Calculated properties

Formula	Space group	Functional	Formation enthalpy [eV atom⁻¹]
Cd4Si3GeN8	P1	SevenNet-0+D3(BJ) (machine-learned potential)	-0.54